Ba2ThP2 (#164) by r2SCAN+rVV10 => net magnetic moment μ 0.00 μB per atom
HfTi (#187) by r2SCAN+rVV10 => net magnetic moment μ 0.00 μB per atom